Calculated properties

Compound & Symmetry & System & Theory & Remark & Effective activation energy for Si-vacancy-mediated diffusion in the basal plane at 300 °C (formation + migration) [eV] & Ea,eff(Si_i, basal, 300 °C), formation + migration [eV] \\
\hline
niobium disilicide (NbSi2) & P6_222 & off-stoichiometric, +0.2 at.% Nb & RPBE + dilute-defect thermodynamics & the same calculation in r2SCAN missed its lab check on diffusion in compounds & 1.66 & 4.70 \\